Formula, System, Method, Remark, Initial-state O 1s binding-energy shift (relative to its element's mean in the defect-free film) [eV], Initial-state O 1s binding-energy shift (relative to the same atom without the defect) [eV]
am-InGaZnO₄, "O atom (bonded to 2 In, 1 Ga and 1 Zn; 2.76 Å from the defect) at an O vacancy holding two H (charge 0; as two H on metals; the missing O was bonded to 2 Ga and 1 Zn; nearest metals Ga at 1.9 Å, Zn at 2.1 Å, Ga at 2.5 Å, Ga at 3.1 Å and Zn at 3.4 Å)", r2SCAN, not checked against measurements; a learned potential made the glass; with the core hole its sign may differ, -0.08, -0.09